formula, method, remark, result
asymmetric 77° grain boundary (3 -1 0)/(1 1 0) in δ-Ni2Si, r²SCAN, may depend on the cell's size, interface excess volume per area 0.22 Å; smallest distance between two Si atoms 2.47 Å; shortest Si–Ni interatomic distance 2.21 Å; smallest distance between two Ni atoms 2.34 Å
asymmetric 43.2° grain boundary (5 -8 4)/(-10 -2 1) (Σ35) in fcc Cu, r²SCAN, -, interface excess volume per area 0.31 Å; smallest distance between two Cu atoms 2.28 Å
asymmetric 33.6° grain boundary (-2 -13 5)/(-3 -3 2) (Σ33) in bcc Mo, r²SCAN, -, interface excess volume per area 0.24 Å; smallest distance between two Mo atoms 2.50 Å
37° (-1 -1 2 1)/(-1 1 0 0) asymmetric GB in hcp Ru, r²SCAN, -, interface excess volume per area 0.32 Å; smallest distance between two Ru atoms 2.35 Å
Ni-rich (1 1 1) antiphase boundary with displacement vector 1/2[1 -1 1] in CsCl-type NiAl, r²SCAN, -, excess volume per area (against the perfect crystal with as many atoms) 0.04 Å; smallest distance between two Al atoms 2.57 Å; shortest Al–Ni interatomic distance 2.44 Å; smallest distance between two Ni atoms 2.52 Å
asymmetric 52.2° grain boundary (5 -11 3)/(-5 -9 7) (Σ31) in fcc Rh, r²SCAN, -, interface excess volume per area 0.26 Å; smallest distance between two Rh atoms 2.40 Å
asymmetric 65° grain boundary (5 -2 11)/(-6 -1 9) in D022 Al3Ti, r²SCAN, "without spin, though a magnetic state lies lower", interface excess volume per area 0.28 Å; smallest distance between two Al atoms 2.54 Å; shortest Al–Ti interatomic distance 2.55 Å; smallest distance between two Ti atoms 2.75 Å
antiphase boundary on (1 1 1) with displacement vector 1/2[1 -1 0] in L12 Al3Sc, r²SCAN, -, interface excess volume per area 0.20 Å; smallest distance between two Al atoms 2.79 Å; shortest Al–Sc interatomic distance 2.81 Å; smallest distance between two Sc atoms 3.12 Å
non-symmetric 59° grain boundary on (-3 1 7)_1/(0 0 -1)_2 in NiSi of the MnP type, r²SCAN, a lower structure may exist, interface excess volume per area 0.15 Å; smallest distance between two Si atoms 2.39 Å; shortest Si–Ni interatomic distance 2.19 Å; smallest distance between two Ni atoms 2.40 Å
the asymmetric 61.9° grain boundary (1 -5 5)/(-7 -1 1) (Σ17) in fluorite NiSi2, r²SCAN, -, interface excess volume per area 0.20 Å; smallest distance between two Si atoms 2.37 Å; shortest Si–Ni interatomic distance 2.26 Å; smallest distance between two Ni atoms 2.55 Å
"asymmetric tilt GB with tilt axis [110], misorientation angle 78.6° and boundary planes (0 0 1) and (-7 7 2) in CsCl-type RuAl", r²SCAN, -, interface excess volume per area 0.39 Å; smallest distance between two Al atoms 2.58 Å; shortest Al–Ru interatomic distance 2.36 Å; smallest distance between two Ru atoms 2.47 Å
asymmetric 67° grain boundary (0 1 -3)/(-3 -2 3) in D023 Al3Zr, r²SCAN, -, interface excess volume per area 0.35 Å; smallest distance between two Al atoms 2.45 Å; shortest Al–Zr interatomic distance 2.73 Å; smallest distance between two Zr atoms 3.10 Å
planar fault with fault vector ≈ [0.28 -0.32 0.39] obtained by relaxing the 1/2[1 -1 1](2 3 1) APB in CsCl-type IrAl, r²SCAN, it slid to another displacement vector as it relaxed, interface excess volume per area 0.26 Å; smallest distance between two Al atoms 2.68 Å; shortest Al–Ir interatomic distance 2.51 Å; smallest distance between two Ir atoms 2.83 Å
asymmetric 35.4° grain boundary (1 -4 1)/(-11 -4 5) (Σ27) in fcc Au, r²SCAN, -, interface excess volume per area 0.31 Å; smallest distance between two Au atoms 2.68 Å
asymmetric 52.2° grain boundary (3 -4 0)/(2 -11 10) (Σ75) in fcc Al, r²SCAN, -, interface excess volume per area 0.34 Å; smallest distance between two Al atoms 2.57 Å
asymmetric 92° grain boundary (1 1 1)/(-1 5 -4) in C49 ZrSi2, r²SCAN, a lower structure may exist, interface excess volume per area 0.40 Å; smallest distance between two Si atoms 2.28 Å; shortest Si–Zr interatomic distance 2.55 Å; smallest distance between two Zr atoms 3.28 Å